Bi1 Hf6 Pt1 [Pm-3, No. 200], V_Bi (q = 0), periodic cell with 32 atoms
functional: WC
density of states within about 0.4 eV of the Fermi level: 0.976 states/eV per atom

Ca2PtO4 [Cmmm], neutral Ca vacancy, 28-atom cell, from the pure elements
functional: PBEsol
remark: doubtful
formation energy: 7.29 eV

C4 Mo1 Ti4 [I4/m, No. 87], (001) slab, 8.6 Å thick
functional: HSEsol+SOC
remark: doubtful: it includes the strain energy of another functional's geometry
surface energy: 1.94 J/m²

Ca1 Ir1 Ni1 [C2/m, No. 12], Ni_Ir (q = 0), 36-atom simulation cell, with respect to the elemental phases
functional: rVV10
remark: doubtful: it includes the strain energy of another functional's geometry
formation energy: 0.35 eV

Sc2Te3 [Immm], (010) surface, 11.5 Å film
functional: BEEF-vdW
remark: doubtful: it includes the strain energy of another functional's geometry
surface energy: 0.27 J/m²

TaW6Mo [Cmmm]
functional: BEEF-vdW
density of states within about 0.4 eV of the Fermi level: 0.414 states/eV per atom

Al1 La2 Si1 [Amm2, No. 38], (010) slab, 9.0 Å thick
functional: r²SCAN
surface energy: 1.16 J/m²

Hf2 Ni2 Sn1 [P42/mnm, No. 136]
functional: HSE03
calculated band gap: 0.00 eV

Mn2 Rh3 Sb1 [P-3m1, No. 164]
functional: r²SCAN
lowest optical phonon at the zone centre (negative if imaginary): 134.5 cm⁻¹

AgGaOS [P21/c]
functional: MACE-MPA-0 (machine-learned potential)
volume: 19.4 Å³ per atom

Ca5ZnO6 [C2/m], (010) surface, 10.0 Å film
functional: HSE06
calculated smallest direct gap: 3.146 eV

TaRuGe [P-6m2], (11-20) surface, 6.4 Å film
functional: r2SCAN+rVV10
density of states within about 0.2 eV of the Fermi level: 0.837 states/eV per atom

SrMgAl4 [P6/mmm], (10-10) surface, 8.0 Å film
functional: HSE06
work function: 4.41 eV

Bi1 K2 Na1 [P63/mmc, No. 194]
functional: PBEsol
lowest optical phonon at the zone centre (negative if imaginary): 31.78 cm⁻¹

K5 Li1 Sb2 [R-3m, No. 166]
functional: PBEsol
remark: doubtful
hole mass (harmonic mean over directions): 1.157 m_e

Cu3 S5 Sr2 [Immm, No. 71]
functional: r²SCAN
formation energy: -1.05 eV per atom